Formula  System  Method  Remark  Charge state stable throughout the band gap of amorphous InGaZnO4 [e]
W on Ga's site with added H near the interface of amorphous Al2O3 on amorphous InGaZnO4  2.6 Å into the amorphous InGaZnO4 from interface 2  HSE  one site in one model; shallow levels aren't counted; includes a wider rearrangement of the stack; its depth differs with its charge  4